{"compound": "PtSnTiSe6", "space_group": "#149", "method": "vdW-DF2", "remark": "without LO-TO splitting", "highest zone-center phonon [cm⁻¹]": 197}
{"compound": "ordered Rb0.5Na0.5MgBi", "space_group": "#99", "method": "SG4", "remark": "without LO-TO splitting", "highest zone-center phonon [cm⁻¹]": 252}